DFT results

| compound | space group | system | theory | remark | result |
|---|---|---|---|---|---|
| Sr2TaSnO6 | P4/mmm, No. 123 | - | PW91 | doubtful | density of states within about 0.2 eV of the Fermi level 0.115 states/eV per atom |
| NiAgAl2 | R3m, No. 160 | under biaxial strain of +3% in the (0001) plane, other dimensions fixed | DFT-PBE | - | density of states within about 0.2 eV of the Fermi level 0.548 states/eV per atom; mean Fermi velocity 5.176 10⁵ m/s; mean in-plane stress, positive in tension 5.657 GPa |
| HfTaNbN3 | Imm2 | - | DFT-PBEsol | - | density of states within about 0.2 eV of the Fermi level 0.326 states/eV per atom |
| CuPt-ordered In2AsSb | - | - | PBE+D3 | doubtful | density of states within about 0.2 eV of the Fermi level 0.040 states/eV per atom |